First-principles data

At the PBEsol level, an iron-for-palladium substitution in AgPd$_6$Pt [Fm$\bar{3}$m] (substitution level 1/24) (remark: doubtful) shows a DOS within ~0.4 eV of E$_F$ of 1.237 states/eV per atom and a net spin magnetisation per cell of 7.09 μ_B.
According to HSEsol, a lead-for-tin substitution in Sn$_2$Cd$_2$P$_3$Sb [C2] (substitution level 1/8) has a theoretical widest DOS gap near the Fermi level E$_F$ of 0.692 eV and a theoretical E$_{LUMO}$ − E$_{HOMO}$ of 0.692 eV.